Simulation summary

Hf on Si's site near the interface of monoclinic HfO2(001) on amorphous SiO2, 2.6 Å into the amorphous SiO2 from interface 2, at a site bonded to 4 O by HISS (remark: one site in one model; includes a wider rearrangement of the stack; involves a charge at which the stack's own anions bond to each other; its depth differs with its charge; the same calculation in HSE06 missed its lab check) → defect level (+2/0) measured from the valence band edge of monoclinic HfO2 1.99 eV